Calculated properties

3C-SiC (F4̄3m), molybdenum interstitial defect (Moᵢ), in the lowest form on its migration path by r2SCAN meta-GGA (remark: not checked against measurements) -> lowest principal value of the elastic dipole (positive if it expands the crystal) (charge +1, Fermi level at the valence band top) 22.1 eV, middle principal value of the elastic dipole (positive if it expands the crystal) (charge +1, Fermi level at the valence band top) 24.4 eV, highest principal value of the elastic dipole (positive if it expands the crystal) (charge +1, Fermi level at the valence band top) 32.1 eV
Rh (Fm-3m), randomly placed Mo atoms on Rh sites, 2.9 per 100 lattice sites by LDA on PBEsol geometries -> density of states at the Fermi level 1.2 states/(eV atom)
surface reaction HCOOH* → HCO* + OH* on the (0001) facet of Ru precovered with 2.5 acac nm⁻², 1.59 nm² cell, acac: acetylacetonate by harmonic transition-state theory on RPBE//rev-vdW-DF2 (remark: the reactant is unbound in this method, so this means little) -> log10 of the forward rate constant in s⁻¹ (200 °C) 13.0, log10 of the forward rate constant in s⁻¹ (300 °C) 13.1, log10 of the forward rate constant in s⁻¹ (400 °C) 13.1
RhAl (Pm3̄m), tungsten diffusion by exchange with a vacancy, on Rh's site, paired with a vacancy of Rh by optB86b-vdW on r2SCAN geometries (remark: the same calculation in r2SCAN missed its lab check) -> activation energy of diffusion at a fixed vacancy concentration 3.62 eV
reaction WOCl4(g) + 1/2 (CH3)2NNH2(g) → W(s) + CO(g) + 1/2 N2(g) + 4 HCl(g) by ωB97M(2) with measured sublimation enthalpies (remark: the same calculation in ωB97M-V missed its lab check) -> reaction enthalpy at 298 K 1.98 eV
InP (F-43m), ordered alloy with Si on 1 of 8 In sites, neutral In7SiP8 cell of symmetry F-43m, in shear on (111) along [11-2], other stresses relaxed by r2SCAN meta-GGA (remark: not checked against measurements; earlier instabilities weren't tested) -> ideal shear strength (first peak of the true stress) 3.63 GPa, engineering shear strain at the peak stress 37.1 %, change in the ideal shear strength from the pure host's -23.6 %
Mo (Im3̄m), interstitial H paired with Cl substituting for Mo, 108-site supercell, 2.89 Å apart, sharing no host neighbours, H beside 4 Mo by RPBE on rescaled r2SCAN geometries (remark: not checked against measurements) -> binding energy (positive if they attract) 0.295 eV
α-quartz SiO₂(101̄0) with a vicinal silanol density of 7.6 nm⁻², etch step (*O)3Si(OH) + HF(g) + H2O(g) → (*O)2SiF(OH) + *OH + H2O(g) (HF breaking the Si-O back bond, with H2O as the proton's relay), 1.31 nm² cell by HSE06-D3(BJ)//r2SCAN+rVV10 with a CCSD(T) cluster correction (remark: r2SCAN+rVV10 missed its lab check on barriers; a higher saddle may lie on the way) -> activation barrier (from the adsorbed state) 2.12 eV, transition-state energy (relative to the separated reactants) 0.93 eV, reverse barrier (from the adsorbed products) 0.99 eV
O vacancy near the interface of orthorhombic HfO₂(100) on amorphous SiO₂, 0.3 Å into the orthorhombic HfO2 from interface 2, total charge +1, reaction: H in the O vacancy → the vacancy + H on a nearby anion by r2SCAN meta-GGA (remark: one path at one site in one model; not checked against measurements) -> forward barrier 2.26 eV, reverse barrier 1.16 eV, reaction energy (final less initial state) 1.11 eV
adsorbate-free Al (111) facet, F atom (in C4F4; bonded to C; one of 4 alike) of reacted hexafluorobutadiene (split into 2 × F (on Al) and C4F4 (on Al)), coverage 0.91 per nm² by PBEsol ΔSCF on r2SCAN+rVV10 geometries (remark: not checked against measurements; other products may be lower) -> core-level F 1s binding-energy shift (relative to F bonded to C in gaseous C4F6, a weighted mean over 6 such atoms, after adding the adsorbate-free surface's work function) -4.64 eV
amorphous indium-zinc oxide (1:5 In:Zn), Zn atom (bonded to 4 O; 3.12 Å from the defect) at interstitial H (charge -1; as a hydroxyl; nearest metals Zn at 2.4 Å, Zn at 2.4 Å, Zn at 2.5 Å, Zn at 2.6 Å and Zn at 2.6 Å) by r2SCAN meta-GGA (remark: not checked against measurements; a learned potential made the glass; it may ionize in a larger cell; metals trap two of the electrons, and in HSE06 such forms are almost never as stable as charge +1; includes a lasting rearrangement of the glass; without the cell's charged background, about 0.2 eV higher per unit of positive charge; with the core hole its sign may differ) -> initial-state Zn 1s binding-energy shift (relative to its element's mean in the defect-free film) 0.27 eV, initial-state Zn 1s binding-energy shift (relative to the same atom without the defect) 0.09 eV
bixbyite In₂O₃ (Ia3̄), magnesium substituting for indium paired with a fluorine interstitial defect (Mg_In–Fᵢ), charge -1, spin 1/2, on the In site with 6 O at a mean 2.18 Å, about C1 symmetry, nucleus: In with 5 O at 2.12 to 2.20 Å and 1 F at 2.13 Å, 3.11 Å from the atom with the most spin by HSE06 hybrid DFT (remark: a lower, rearranged state exists; the isotropic part lacks core polarization) -> isotropic ¹¹⁵In hyperfine coupling a -15.8 MHz, axial ¹¹⁵In hyperfine coupling b (A∥ = a + 2b) -0.23 MHz
hydroxylated α-Al2O3(0001), with 15.3 bridging OH per nm², ordered monolayer of the aminosilane C15H33NSi (O-H* + R-SiMe2(NMe2) → O-SiMe2R* + HNMe2, R = undec-10-enyl) by BEEF-vdW on rev-vdW-DF2 geometries (remark: this kind of calculation missed its lab check) -> packing density with the lowest energy per molecule (out of 2.04, 2.56 and 3.41) 2.56 molecules/nm²
N₂H₄* → 2 NH₂* on NH-precovered Ir(211) (9.1 NH/nm²), 1.09 nm² cell by optB88-vdW//rev-vdW-DF2 (remark: the same calculation in rev-vdW-DF2 missed its lab check on clean surfaces' barriers; the barrier may be too high, as the path starts above the reactants' lowest state; the saddle has no imaginary mode on a rigid slab; the layer rearranges into a higher form than its reference, and a lower one may exist; the barrier may be too low, as DFT didn't follow the whole path) -> activation barrier from the adsorbed reactant 0.97 eV, energy of the transition state less that on the clean surface, both relative to the gas 1.57 eV
monoclinic HfO₂ (1̄11) surface after fluorination (18.3 × 10¹⁴ F atoms/cm²), Cl atom (bonded to Ta; Cl-Ta 2.29 Å; one of 2 alike) of intact adsorbed TaCl5, coverage 0.76 per nm² by PBEsol ΔSCF on r2SCAN+rVV10 geometries (remark: not checked against measurements; the surface is metastable, as it has a lower form; partly dissociated, with a bond stretched by over 18%; a bond of the surface opens) -> core-level Cl 2p3/2 binding-energy shift (relative to Cl bonded to Ta in gaseous TaCl5, a mean over 5 such atoms) -0.18 eV
the reaction SiH2F2* → SiH2F* + F* on Si-terminated ZrSi2(021) (axes c < a < b) by harmonic transition-state theory on RPBE//rev-vdW-DF2 (remark: DFT didn't follow the whole path; the reactant is unbound in this method, so this means little) -> log10 of the forward rate constant in s⁻¹ (200 °C) 5.5, log10 of the forward rate constant in s⁻¹ (300 °C) 6.6, log10 of the forward rate constant in s⁻¹ (400 °C) 7.4